Simulation summary

[LDA] ZnCaAs(010) surface (C2/m), 6.3 Å thick (remark: doubtful: the gap is so narrow that the bands may be crossed or inverted): calculated band gap = 0.07 eV
[HSE06] Ru2NiCu5 (P3m1), (11-20) surface, 3.9 Å film (remark: doubtful): work function = 4.15 eV
[PBEsol] anti-CdCl2-type Y2C(11-20) surface, 10.7 Å thick: density of states within about 0.2 eV of the Fermi level = 0.826 states/eV per atom
[r2SCAN] Ni3La4Sb8 (P-4m2), Bi replacing Sb (Bi_{Sb}) (site 3 of 4), with 12.5% bismuth: density of states within about 0.4 eV of the Fermi level = 0.537 states/eV per atom
[PBEsol0] ordered InP0.625As0.375 (P3m1), neutral In monovacancy (V_{In}) (site 2 of 8), calculated in a cell of 48 atoms (remark: doubtful: the moment doesn't fit the electron count, so bands are partly filled on this k-mesh): calculated gap between filled and empty levels = 0.000 eV, net spin moment of the cell = 2 μB, largest spin moment on one atom = 0.344 μB
[PET-OMAD-S (machine-learned potential)] PtVNb6 (I4/mmm) (remark: without LO-TO splitting): highest zone-center phonon frequency = 228 cm⁻¹
[r2SCAN] Ag5MgSr (I-4m2), neutral interstitial H (H_{i}), calculated in a cell of 28 atoms: largest shift of a host atom = 0.047 Å
[LDA] CsMnAs (P4/nmm): largest spin moment on one atom = 3.154 μB
[r2SCAN] ordered In0.1Al0.9Sb (P1), Sn replacing Al (Sn_{Al}) (site 9 of 9), 1 of 18 replaced: lattice constant a = 4.417 Å, lattice constant b = 7.646 Å, lattice constant c = 18.16 Å, mean distance from the doped site to its 4 nearest neighbours = 2.868 Å, change in volume per atom = 1.240 %
[rVV10] SnS (P4/m), Te substituting for S (site 1 of 2), 1 in 16: substitution energy = 0.75 eV
[r²SCAN+SOC] CoIr2V (P4/mmm): density of states within about 0.4 eV of the Fermi level = 0.632 states/eV per atom
[r2SCAN] CoMo4Nb5(110) surface (P4/mmm), 6.8 Å thick: work function = 4.68 eV
[MACE-MPA-0+D3(BJ) (machine-learned potential)] ZnGaInO4 (R3m), neutral Zn self-interstitial (Zn_{i}), 28-atom supercell, elemental reference states: formation energy = 3.09 eV
[N12] ordered InP0.5Sb0.5(110) surface (Amm2), 9.1 Å thick (remark: doubtful: it includes the strain energy of another functional's geometry): surface energy = 0.15 J/m²
[PET-OMat-S+D3(BJ) (machine-learned potential)] W2S2SeTe (Cm): bulk modulus = 58 GPa
[r2SCAN] Bi2Pd4Sr(001) surface (P42/mnm), 10.9 Å thick: work function = 3.87 eV
[PBEsol] Al6Ni3NbTa2 (Cm), neutral Al monovacancy (V_{Al}) (site 4 of 6), 36-atom supercell, elemental reference states: formation energy = 2.65 eV
[r²SCAN+rVV10] SrSnO3 (Imma), Ir substituting for Sr, 1 in 8 (remark: doubtful: it includes the strain energy of another functional's geometry): substitution energy = 10.60 eV
[HSEsol] stannite Cu2ZnGeSe4 (I-42m) (remark: doubtful): calculated widest gap near the Fermi level = 0.750 eV [lab value: Cu2ZnGeSe4 (phase not stated): band gap 1.63 eV (direct)]
[rev-vdW-DF2] Sn2RhLa(001) surface (Cmcm), 9.2 Å thick (remark: doubtful: it includes the strain energy of another functional's geometry): surface energy = 0.95 J/m²
[PBEsol] ZrMnSrN3(001) surface (P21/m), 14.6 Å thick: density of states within about 0.2 eV of the Fermi level = 0.371 states/eV per atom, spin polarisation near the Fermi level = -9.58 %, largest spin moment on one atom = 0.963 μB
[r2SCAN] V2Ta(10-10) surface (P63/mmc), 8.7 Å thick: mean distance to the nearest neighbour = 2.570 Å, distance between the film's outermost nuclei = 7.367 Å, shortest distance between two atoms = 2.281 Å
[r2SCAN] ZnHgSeTe(100) surface (Pmn21), 4.3 Å thick: electron affinity = 3.62 eV
[PBEsol] VNb3Ta4C8 (P2/m), neutral vanadium-on-Nb antisite (site 1 of 2), 32-atom supercell, elemental reference states: formation energy = 0.52 eV
[HSE06] In2Cu2Pd2TiZr (P-4m2), Ge replacing In (Ge_{In}) (14-fold site), 1 of 8 replaced (remark: doubtful: it includes the strain energy of another functional's geometry): substitution energy = 0.09 eV
[r2SCAN] BaCrS2 (P4/nmm): lattice constant a = 4.616 Å, lattice constant c = 9.156 Å, density = 4.315 g/cm³, mean distance to the nearest neighbour = 2.598 Å, shortest distance between two atoms = 2.425 Å
[r2SCAN] InPt2La2(100) surface (P4/mbm), 7.8 Å thick: surface energy = 1.27 J/m²
[PBEsol] Zn4Cd2S3Se3 (Pmm2), neutral Cd monovacancy (V_{Cd}) (next to 2 S and 2 Se), calculated in a cell of 24 atoms: calculated widest gap near the Fermi level = 1.258 eV, calculated gap between filled and empty levels = 0.000 eV
[HSE06] Mo3Nb(110) surface (Fm-3m), 11.2 Å thick: work function = 4.48 eV
[r2SCAN] WPt2Si3 (Pmc21): volume = 14.8 Å³ per atom
[HSE06] Gd2Ti2O7 (Fd-3m): calculated widest gap near the Fermi level = 4.471 eV, calculated gap between filled and empty levels = 4.471 eV, largest spin moment on one atom = 6.909 μB [lab value: band gap 3.5 eV (cubic pyrochlore), ordered moment 7 μB (pyrochlore, polycrystal, for Gd, 0.8 K, on the ordered three quarters of Gd spins, intermediate phase, 160Gd-enriched, polarised neutron diffraction)]
[r2SCAN] Mo3Nb2Ta(110) surface (P4/mmm), 9.0 Å thick: density of states within about 0.2 eV of the Fermi level = 0.851 states/eV per atom